First-principles data

Sn5GeS2Se2Te2 [Cm] by DFT-HSE06 (remark: doubtful: the cell and its end members may not have kept one structure) => energy of mixing from Ge3SSeTe and Sn3SSeTe in the Cm structure 10.65 meV/atom